formula  space group  case  functional  remark  result  expt.
scheelite-type BiAsO4  -  -  DFT-PBEsol  -  enthalpy of formation -1.3 eV/atom  BiAsO4 (phase not stated): formation enthalpy = -795.21 kJ/mol, or -1.3736 eV/atom (298.15 K)
HgS  -  (110)-oriented slab, ~12 Å thick, outermost S replaced by Te  WC  -  work function 4.2 eV  -
YScAlN3  P3m1, no. 156  (11-20) facet, film 4.8 angstroms in thickness  DFT-PBEsol  -  ⟨d_NN⟩ 2.048 Å; slab thickness between the outermost nuclei 3.458 Å; shortest interatomic distance d_min 1.858 Å  -
rutile HfO2  P42/mnm  (100) surface, 12.1 Å film  HSE06@PBE  -  VBM depth below vacuum 8.9 eV  -
Sc4In3N7  C2/m, no. 12  S atom occupying a N lattice site (S_N) (site 3 of 4), 1/14 substitution  DFT-PBE  -  ΔE_sub 1.0 eV  -
Ru3Rh4  C2/m, no. 12  (100) facet, film 13.4 angstroms in thickness  DFT-PBE  -  work function 4.7 eV  -
PtPdSe2S2  P21/c  -  DFT-PBE  -  directionally averaged hole effective mass (harmonic mean) 0.647 mₑ  -
CuAl5  P2/m  (001) surface, 6.7 Å film  DFT-PBE  -  computed bandgap 0.0 eV  -
CuPt-ordered Ga0.5Al0.5As  -  (11-20) facet, film 12.0 angstroms in thickness  BLYP  doubtful: it includes the strain energy of another functional's geometry  surface energy σ 0.5 J m-2  -
B2 TiRu  -  neutral Ti vacancy defect (Vac_Ti), 32-atom supercell  DFT-PBE  -  N(E) within ~0.4 eV of E_F 0.381 states/eV per atom  -
Sn2CGe  R3m  neutral Sn-on-Ge antisite, 28-atom cell  PBE+D3(BJ)  -  N(E) within ~0.4 eV of E_F 0.225 states/eV per atom  -
ordered Sn0.25Si0.25Ge0.5  R3m, no. 160  (11-20) facet, slab thickness 8.2 Å, H-passivated  WC  -  electron affinity 3.4 eV  -